Simulation summary

Compound & System & Functional & Remark & Trap energy E$_{T}$ − E$_{V}$ for the +5/-1 transition, with respect to the a-InGaZnO$_{4}$ valence band [eV] \\
\hline
N_O point defect close to the interface of amorphous Al$_{2}$O$_{3}$ on amorphous InGaZnO$_{4}$ & site in the amorphous InGaZnO$_{4}$ film, 6.6 Å off interface 2, bonds to 2 gallium, 1 indium and 1 zinc & r2SCAN & one site in one model; the glass itself may hold the carrier; includes a wider rearrangement of the stack; not converged with the cell's size; an unsure charge correction; the same calculation in HSE06 missed its lab check & 1.07 \\